1. TMS-functionalized SiO₂(101) (α-cristobalite, 2.4 OTMS and 2.4 OH per nm²), band of the symmetric C-H stretch of CH3 bonded to Si (5 modes per cell) at the reacting site after the step O-H* + SiMe3(NMe2) → O-SiMe3* + HNMe2, cell area 1.6 nm²: DFT-PBEsol (remark: one of several forms of this termination; the product may have lower forms) mean bond distance of the stretching bonds 1.104 Å